First-principles data

Calculations on Sr2Ca2Mg2P2BiSb [Cm] with PBEsol+D3 (remark: doubtful: it includes the strain energy of another functional's geometry) yield a SrCaMgPSb–SrCaMgPBi mixing energy (Cmc21 endmembers as reference) of 0.968 meV per atom.